Within DFT-r2SCAN, monoclinic V2PdO6 (C2/c) (at 300 kelvin) is found to have a κ_L,a of 4.6 W/(m·K), a lattice contribution to the b-axis thermal conductivity of 2.8 W/(m·K) and a lattice thermal conductivity along the c axis of 4.3 W/(m·K).

syngenite (K2Ca(SO4)2·H2O) was studied in DFT-r2SCAN, where its static dielectric constant equals 6.3.